Q: What does r²SCAN+rVV10 give for γ-polytype InSe (R3m) where N occupies 6.25% of the Se sites, dopant density 1.1 × 10²¹ cm⁻³ (bulk layered crystal, periodic array of neutral dopants, site beside 3 In (in its layer's upper half, along z), at the undoped r2SCAN+rVV10 lattice, site symmetry 3m) (remark: not checked against measurements; another form is close in energy, and other methods may prefer it)?
A: The lattice strain perpendicular to c if the cell were freed is -0.762 %, the linear lattice strain per dopant density is -7.27 Å³ and the calculated change in the band gap from the dopants' lattice strain alone is 0.073 eV.